* non-crystalline SiO₂ with 4.1 surface OH groups per square nanometer, MoF6 adsorbed on a full inhibitor layer of ethanol (bound by EtOH + OH* → C2H5O* + H2O; 3.4 per nm²), 1.45 nm² surface unit cell: transition-state theory on optB88-vdW//r²SCAN+rVV10 (remark: not checked against measurements; one patch of a glass that a learned potential made; the slab has a lower form; with estimated vibrations) lg(k_des/s⁻¹), molecular desorption, T = 250 °C 11.8, lg(k_des/s⁻¹), molecular desorption, T = 400 °C 12.6, lg(k_des/s⁻¹), molecular desorption, T = 550 °C 13.1